Computed values

With DFT (r2SCAN), we obtain for an In atom (bonded to 5 O; to 6 O without the defect; 2.73 Å from the defect) at an O vacancy (charge +2; the missing O was bonded to 2 In and 1 Ga; nearest metals Ga at 1.7 Å, In at 2.5 Å, In at 2.7 Å, Zn at 3.1 Å and In at 3.4 Å) in InGaZnO4 (amorphous, low density, 4.75 g/cm³) (remark: such values missed their lab check, which had only other elements; a learned potential made the glass) a ¹¹⁵In quadrupole coupling C_Q (eQV_zz/h) of 294 MHz and an electric-field-gradient (EFG) asymmetry η of 0.72.
Calculations on an O2_i molecule in a-In-Ga-Zn-O at an In:Ga:Zn atomic ratio of 5:1:3 (mean over sites beside voids) with HISS (remark: a learned potential made the glass; not checked against measurements, and a related check on crystals missed; the sites that gave a value needn't be typical) yield an effective U of the defect of 0.46 eV.